[r²SCAN+rVV10] PdTeSe in P21/c, no. 14, +0.8% uniaxial strain along [010]: density of states within about 0.4 eV of the Fermi level = 0.514 states/eV per atom, energy relative to the unstrained cell = 0.143 meV/atom, uniaxial stress, positive in tension = 0.409 GPa
[DFT (r2SCAN)] AlTiGe in P-62m, no. 189: volume = 15.8 Å³ per atom
[DFT (LDA)] MoB4 in P63/mmc: calculated band gap = 0.00 eV
[MACE-MPA-0 (machine-learned potential)] Sn2Ni2ScLa in P-3m1, no. 164: volume = 21.3 Å³ per atom